r2SCAN gives HfZrCo2Sb2 in P-4m2 a theoretical band gap of 1.23 eV.
HSE06 predicts that Au3AsS3 in #215 has a theoretical band gap of 1.87 eV.
r2SCAN predicts that AuMgSb in #186 has a theoretical band gap of 0.00 eV.
HSE06 gives ScAsO4 in Cmcm a theoretical band gap of 5.01 eV.